First-principles data

| compound | space group | system | functional | remark | result |
|---|---|---|---|---|---|
| wurtzite ZnO | - | vacancy–vacancy complex (V_O–V_Zn), charge +2, spin 1, about Cs symmetry, nucleus: O with 4 Zn at 1.95 to 1.98 Å, 3.04 Å from the atom with the most spin, mean of 2 alike, the lower in isotropic coupling's size of 2 such | r²SCAN on HSE06 geometries | in a test radical the isotropic part was over 25% off the all-electron value | isotropic ¹⁷O hyperfine constant A_iso -2.02 MHz; A_dip(¹⁷O) (A∥ = A_iso + 2A_dip) -3.32 MHz |
| ZnGaInO₄ | P2/m, No. 10 | zinc–zinc complex (Zn_Ga–Zn_Ga), Ga and Zn ordered in rows, charge 0, spin 1, about C2h symmetry, nucleus: O with 3 Zn at 2.01 to 2.04 Å, with the most spin, mean of 2 alike | PBEsol on HSE06 geometries | a mean over unlike nuclei or directions; not a gapped ground state in this method | isotropic ¹⁷O hyperfine constant A_iso -10.5 MHz; A_dip(¹⁷O) (A∥ = A_iso + 2A_dip) -27.2 MHz; ¹⁷O quadrupole coupling constant -4.19 MHz; spin density integrated over the atom's Voronoi cell 0.483 electrons |